1. monoclinic Ba2CaNbSe6 [C2/m, #12]: vdW-DF computed band gap 0.0 eV
2. Y3Os2Au [P4/mmm]: SG4 elastic constant C33 155.7 GPa, elastic constant C44 55.58 GPa, Poisson's ratio (Hill average) 0.317, longitudinal speed of sound in a polycrystal 4.031 km/s, transverse speed of sound in a polycrystal 2.087 km/s, elastic Debye temperature 255.7 K
3. Hf5Ir [C2/m]: PBEsol computed band gap 0.0 eV
4. V2Cr3 [I4/mmm]: r²SCAN lattice constant a 2.875 Å, lattice constant c 14.45 Å, density 7.175 g/cm³, mean distance to the nearest neighbour 2.466 Å, shortest distance from V to its first shell of neighbours 2.489 Å, longest distance from V to its first shell of neighbours 2.875 Å
5. monoclinic Cs3RhF6 [C2/m, #12], uniaxially strained by +2% along [010]: SevenNet-0 (machine-learned potential) volume 22 Å³ per atom
6. monoclinic Ag2Cu2AlInGa2Se4Te4 [C2, #5], biaxially strained by +2% in the (100) plane, cell otherwise fixed: HSE06 computed band gap 1.1 eV
7. tetragonal SrAu3Ge [P4/nmm, #129]: PBEsol+D3(BJ) density of states within about 0.2 eV of the Fermi level 0.435 states/eV per atom
8. tetragonal LaHgGa2Al4 [P4/mmm, #123]: PBEsol density of states within about 0.2 eV of the Fermi level 0.341 states/eV per atom, shear modulus (Hill average) 39.32 GPa, Young's modulus (Hill average) 100.6 GPa, elastic constant C11 103.8 GPa, elastic constant C12 58.43 GPa, elastic constant C13 56.48 GPa
9. hexagonal Y3RhPd2Ga3 [P-62m, #189]: r²SCAN density 7.525 g/cm³, mean distance to the nearest neighbour 2.755 Å, lattice constant a 7.258 Å, lattice constant c 3.829 Å, mean distance from the Y site to its 13 nearest neighbours 3.187 Å
10. TiMoSe4 [Cm]: HSE06+D3(BJ) computed band gap 0.0 eV
11. tetragonal GeZrTi2O8 [P422, #89]: HSE06 computed smallest direct gap 1.902 eV
12. tetragonal MnAgGa2Te4 [I-42m, #121]: HSE06 magnetic moment 0.6 μB per atom
13. tetragonal Mn3Co4Sn [P4/mmm, #123]: SOGGA computed band gap 0.0 eV
14. cubic ScHfCoNi [F-43m, #216], under +3.38% shear between [001] and [110]: MACE-MPA-0 (machine-learned potential) energy relative to the unstrained cell 2.762 meV/atom, shear stress 1.661 GPa
15. orthorhombic WSi2 [Pnma, #62]: PET-OMat-S (machine-learned potential) formation energy -0.3 eV per atom; vs measured: WSi2 (I4/mmm): formation enthalpy -91.8 kJ/mol
16. trigonal BaTiRuO6 [P-31m, #162]: OFR2 density of states within about 0.4 eV of the Fermi level 0.794 states/eV per atom
17. orthorhombic Sn2C5Si [Pmm2, #25]: OFR2 computed band gap 0.0 eV
18. rhombohedral KAgCl3 [R-3c, #167]: SCAN (remark: doubtful: it includes the strain energy of another functional's geometry) formation energy -1.3 eV per atom
19. trigonal Bi4P2Se3 [P-3m1, #164]: HSE06+D3 volume 27 Å³ per atom
20. cubic YGa3 [Pm-3m, #221], biaxially strained by -3% in the (001) plane, cell otherwise fixed: PET-MAD-S 1.6 (machine-learned potential) lowest optical phonon at the zone centre (negative if imaginary) 48.57 cm⁻¹
21. monoclinic Al5N3As2 [C2, #5]: vdW-DF2 (remark: doubtful: it includes the strain energy of another functional's geometry) formation energy -1.0 eV per atom
22. tetragonal BiTaO4 [I41/amd, #141]: PBEsol onset of strong absorption (10 per μm) 4.066 eV, reflectance at 589 nm 17.27 %, refractive index at 589 nm 2.422, extinction coefficient at 589 nm 0.000, refractive index at 193 nm 2.655, extinction coefficient at 193 nm 1.827
23. cubic TaMnCoAl [F-43m, #216], biaxially strained by +0.8% in the (110) plane: GAM energy relative to the unstrained cell 1.928 meV/atom, mean in-plane stress, positive in tension 3.420 GPa
24. trigonal Al9In3N2 [P-3m1, #164]: HSE06 density of states within about 0.4 eV of the Fermi level 0.298 states/eV per atom
25. In6AlPSb6 [Imm2]: SevenNet-0 (machine-learned potential) elastic Debye temperature 161.9 K
26. orthorhombic TiBrI2 [Ama2, #40], uniaxially strained by +2% along [010]: r2SCAN+D3(BJ) volume 35 Å³ per atom
27. orthorhombic La4TiZrO10 [Amm2, #38]: vdW-DF-cx computed smallest direct gap 3.289 eV
28. Mo4Cr3WMn4Ga4 [P-43m]: PBEsol magnetic moment 0.5 μB per atom
29. monoclinic PtNb2Se6 [C2/m, #12], at a pressure of 1 GPa: HLE17 density of states within about 0.2 eV of the Fermi level 0.167 states/eV per atom
30. orthorhombic Mn4Fe2GaGe [Pmmm, #47]: PBEsol density 8.472 g/cm³, mean distance to the nearest neighbour 2.500 Å, lattice constant a 3.361 Å, lattice constant b 3.717 Å, lattice constant c 7.435 Å, mean distance from the Ge site to its 12 nearest neighbours 2.542 Å
31. tetragonal YCu2O4 [I41/a, #88]: PBEsol density of states within about 0.4 eV of the Fermi level 0.397 states/eV per atom, spin polarisation near the Fermi level 23.92 %, largest spin moment on one atom 0.229 μB
32. triclinic C12H10P2Te2 [P1, #1]: r2SCAN+D3(BJ) volume 13 Å³ per atom